Within r2SCAN meta-GGA, magnesium metaborate in R-3 is found to have a formation energy of -2.66 eV per atom.
The (21-37) surface of Ti3Mo2Ru2 in R-3m was studied in r2SCAN meta-GGA, where its work function equals 3.83 eV.
N3 Ta1 Th1 in Pnma was studied in r2SCAN meta-GGA, where its formation energy equals -1.71 eV per atom.
Within r²SCAN+rVV10, the (01-12) face of Cl1 N2 Nd1 Sr2 in P-3m1 (remark: 4f levels left out) is found to have a semilocal ionisation energy of 3.00 eV and a semilocal electron affinity of 1.68 eV.